{"compound": "hexagonal La2O3", "space_group": "P-3m1", "system": "Zr_{La}–F_{O} complex, charge -1, spin 1/2, on the O site with 6 La at a mean 2.73 Å, about C1 symmetry, nucleus: La with 7 O at 2.30 to 2.92 Å, 3.68 Å from the atom with the most spin", "method": "HSE06", "remark": "the cell is far too small for this state; the isotropic part lacks core polarization", "isotropic part of the ¹³⁹La hyperfine tensor [MHz]": 4.69, "anisotropic ¹³⁹La hyperfine coupling constant b (A∥ = a + 2b) [MHz]": 6.91}